[a mean-field microkinetic model on optB88-vdW//rev-vdW-DF2 (worse than guessing on published processes)] thermal ALD of Ir on Ir(111) from IrH(CO)4, then NH3, then H2, doses: 10 Pa for 2 s then 100 Pa for 10 s then 100 Pa for 10 s, with 5 s purges (remark: this model missed its lab check; the model has no sink for the precursor's carbon, so any that stays limits growth; unlimited, CVD-like growth from an endless supply of gas, with solid C favoured): net per-cycle Ir growth at 100 °C = 6.8 atoms/nm², net per-cycle Ir growth at 200 °C = 3100 atoms/nm², net per-cycle Ir growth at 300 °C = 130000 atoms/nm²